First-principles data

Formula & Symmetry & Functional & Result \\
\hline
CsLi2AcBi2 & P-3m1 & r2SCAN+rVV10 & occupation n_5p per Cs atom 6.0; VBM-referenced center of mass of the occupied Cs 5p partial DOS -9.48 eV; occupation n_6d per Ac atom 2.0; occupation n_5f per Ac atom 0.4; VBM-referenced center of mass of the occupied Ac 5f partial DOS -1.99 eV; occupation n_6s per Bi atom 1.6 \\
NiSnO3 & R3c & r2SCAN+U & occupation n_3d per Ni atom 8.2; VBM-referenced center of mass of the occupied Ni 3d partial DOS -2.38 eV; occupation n_5s per Sn atom 0.6; VBM-referenced center of mass of the occupied Sn 5s partial DOS -6.75 eV; occupation n_5p per Sn atom 0.9; VBM-referenced center of mass of the occupied Sn 5p partial DOS -4.44 eV \\
Cu2 K2 Te4 Ti1 & C222, #21 & r2SCAN+rVV10 & occupation n_3p per K atom 6.0; VBM-referenced center of mass of the occupied K 3p partial DOS -14.61 eV; occupation n_3d per Cu atom 9.8; VBM-referenced center of mass of the occupied Cu 3d partial DOS -2.45 eV; occupation n_3d per Ti atom 2.9; VBM-referenced center of mass of the occupied Ti 3d partial DOS -2.03 eV \\
Pt3O4 & Pm-3n & r2SCAN meta-GGA & occupation n_5d per Pt atom 8.0; centroid of the occupied Pt 5d PDOS (EF = 0) -3.43 eV; occupation n_2p per O atom 4.9; centroid of the occupied O 2p PDOS (EF = 0) -4.73 eV \\
La2 Mn2 O7 Sr1 & I4/mmm, #139 & r2SCAN+U & occupation n_5d per La atom 1.2; centroid of the occupied La 5d PDOS (EF = 0) -4.58 eV; occupation n_4f per La atom 0.2; centroid of the occupied La 4f PDOS (EF = 0) -3.75 eV; occupation n_3d per Mn atom 4.9; centroid of the occupied Mn 3d PDOS (EF = 0) -4.60 eV \\
Ga1 Mn2 Nb1 & Fm-3m, #225 & r2SCAN meta-GGA & occupation n_4p per Ga atom 2.8; centroid of the occupied Ga 4p PDOS (EF = 0) -3.18 eV \\
Ca1 Co2 Ga5 & Immm, #71 & r2SCAN meta-GGA & occupation n_3d per Co atom 8.0; centroid of the occupied Co 3d PDOS (EF = 0) -1.49 eV; occupation n_4s per Ga atom 1.1; centroid of the occupied Ga 4s PDOS (EF = 0) -6.39 eV; occupation n_4p per Ga atom 2.2; centroid of the occupied Ga 4p PDOS (EF = 0) -3.50 eV \\
As3 Cd2 Mg2 Rb1 & R-3m, #166 & r2SCAN+rVV10 & occupation n_4p per As atom 4.8; VBM-referenced center of mass of the occupied As 4p partial DOS -2.46 eV \\
Cu1 Rh1 Zr2 & P21/m, #11 & r2SCAN meta-GGA & occupation n_4d per Zr atom 3.0; centroid of the occupied Zr 4d PDOS (EF = 0) -2.26 eV; occupation n_4d per Rh atom 8.3; centroid of the occupied Rh 4d PDOS (EF = 0) -3.14 eV; occupation n_3d per Cu atom 9.6; centroid of the occupied Cu 3d PDOS (EF = 0) -3.63 eV \\
As1 Ni1 Ta1 & Pnma, #62 & r2SCAN meta-GGA & occupation n_4p per As atom 3.7; centroid of the occupied As 4p PDOS (EF = 0) -5.87 eV \\
O16 P4 Sb1 V3 & Pm, #6 & r2SCAN+U & occupation n_3d per V atom 3.0; VBM-referenced center of mass of the occupied V 3d partial DOS -2.46 eV; occupation n_5s per Sb atom 1.8; VBM-referenced center of mass of the occupied Sb 5s partial DOS -6.43 eV; occupation n_5p per Sb atom 1.3; VBM-referenced center of mass of the occupied Sb 5p partial DOS -6.17 eV \\
Sr3Au4P2 & C2/m & r2SCAN meta-GGA & occupation n_5d per Au atom 9.8; centroid of the occupied Au 5d PDOS (EF = 0) -4.75 eV; occupation n_3p per P atom 4.4; centroid of the occupied P 3p PDOS (EF = 0) -3.04 eV \\
La1 Ni8 P2 & C2/m, #12 & r2SCAN meta-GGA & occupation n_5d per La atom 2.5; centroid of the occupied La 5d PDOS (EF = 0) -3.16 eV; occupation n_4f per La atom 0.2; centroid of the occupied La 4f PDOS (EF = 0) -1.99 eV; occupation n_3d per Ni atom 8.8; centroid of the occupied Ni 3d PDOS (EF = 0) -2.04 eV \\
Ag1 F8 Na2 Pb1 & Cmmm, #65 & r2SCAN meta-GGA & occupation n_2p per F atom 5.6; VBM-referenced center of mass of the occupied F 2p partial DOS -2.89 eV \\
Au1 Ga1 Zr1 & P-6m2, #187 & r2SCAN meta-GGA & occupation n_4d per Zr atom 3.0; centroid of the occupied Zr 4d PDOS (EF = 0) -2.46 eV; occupation n_5d per Au atom 9.4; centroid of the occupied Au 5d PDOS (EF = 0) -5.63 eV; occupation n_4s per Ga atom 1.2; centroid of the occupied Ga 4s PDOS (EF = 0) -7.18 eV \\
Ni2HfSn & P63/mmc & r2SCAN meta-GGA & occupation n_3d per Ni atom 8.9; centroid of the occupied Ni 3d PDOS (EF = 0) -2.22 eV; occupation n_5d per Hf atom 3.1; centroid of the occupied Hf 5d PDOS (EF = 0) -2.72 eV; occupation n_5s per Sn atom 1.3; centroid of the occupied Sn 5s PDOS (EF = 0) -8.69 eV \\